{"formula": "Sc4NiRh2Ag", "sg": "R-3m", "xc": "r²SCAN", "ε′(633 nm)": -3.7, "ε″(633 nm)": 8.6}